| formula | symmetry | case | theory | remark | result |
|---|---|---|---|---|---|
| Mn4Co3Ni | P4/mmm, no. 123 | - | HSE06 hybrid DFT | doubtful: the cell isn't fully relaxed | ΔEf -0.14 eV/atom |
| FrRb2Ag3As2 | R-3m, no. 166 | - | r2SCAN meta-GGA | - | CBM effective mass 0.31 m_e |
| Cs2Sn2Cl5I | Amm2, no. 38 | (001) plane strained biaxially by -1% | M06-2X | - | computed smallest direct gap 4.082 eV |
| Al4N3P | P3m1 | - | r2SCAN meta-GGA | - | lattice constant a 3.272 Å; cell length c 10.76 Å; theoretical density 3.011 g/cm³; mean nearest-neighbor separation 1.943 Å; shortest center-to-vertex distance in the Al coordination polyhedron 1.894 Å; longest Al–X distance (X = first-shell neighbor) 1.962 Å |
| BaSrO4 | Cmmm, no. 65 | - | DFT-LDA | - | computed smallest direct gap 2.233 eV |
| Rb2WOCl5 | I4mm, no. 107 | - | BLYP | doubtful: it includes the strain energy of another functional's geometry | ΔEf -1.79 eV/atom |
| Ti3Au | P4/mmm, no. 123 | (001) plane strained biaxially by -1% | DFT (PBEsol) | - | lowest zone-center optical phonon frequency (negative if imaginary) 103.9 cm^-1 |
| BaCuAuF6 | C2, no. 5 | - | DFT (PBEsol) | - | modulus of rigidity (Hill average) 17.19 GPa; aggregate Young's modulus Y (VRH) 45.39 GPa; max. atomic spin moment ms 0.418 Bohr magnetons; VRH Poisson's ratio 0.320; vL (polycrystal) 3.289 km s⁻¹ |
| Ti3Ir2ZnGaAl2 | Amm2, no. 38 | - | HSE06 hybrid DFT | - | computed bandgap 0.00 eV |
| Au3SnBi2 | I4/mmm | - | r2SCAN meta-GGA | - | lowest zone-center optical phonon frequency (negative if imaginary) 19.27 cm^-1 |
| VMo | Imma, no. 74 | same cell size and shape as NbMo | r2SCAN meta-GGA | - | mean nearest-neighbor separation 2.767 Å; avg. NN distance at the V site (14 neighbors) 2.977 Å |
| GaBNP | Pmc21, no. 26 | - | r2SCAN meta-GGA | - | cell volume per atom 11.8 A^3/atom |
| MgFeF6 | R-3, no. 148 | (0001) plane strained biaxially by +1.6% | DFT (PBEsol) | doubtful: two programs disagree under PBEsol | cell volume per atom 13.0 A^3/atom |
| Sr2IrO3 | Immm, no. 71 | same cell size and shape as Ba2IrO3 | DFT (PBEsol) | - | DOS within ~0.2 eV of EF 0.251 states/eV per atom |
| Ga3AlSb4 | P-43m, no. 215 | at 8 GPa | HSE06 hybrid DFT | - | computed bandgap 1.29 eV |
| CaZrP2 | R-3m, no. 166 | - | DFT (PBEsol) | - | compression modulus 87 GPa |